{"compound": "the reaction Ru(cod)(CO)3* → Ru(cyclo[CCH2CH2CHCHCH2CH2CH])(CO)3* + H* on Ru(0001) precovered with 7.5 CO per nm²", "system": "1.59 nm² cell, cod: 1,5-cyclooctadiene", "method": "harmonic transition-state theory on optB88-vdW//rev-vdW-DF2", "remark": "the same calculation in rev-vdW-DF2 missed its lab check on clean surfaces' barriers; may be too fast, as any rise to the separated fragments isn't counted", "log10(reaction probability per collision from the gas) at 300 °C, site blocking by the layer ignored": 0.0}
{"compound": "the reaction Rh(acac)3* → Rh(CH3C(O)CHC(CH2)O)(acac)2* + H* on Rh(211) precovered with 5.6 NH per nm²", "system": "1.78 nm² cell, acac: acetylacetonate", "method": "harmonic transition-state theory on RPBE//rev-vdW-DF2", "remark": "any barrier to entering the layer is left out; may be too fast, as any rise to the separated fragments isn't counted", "log10(reaction probability per collision from the gas) at 300 °C, site blocking by the layer ignored": -21.5}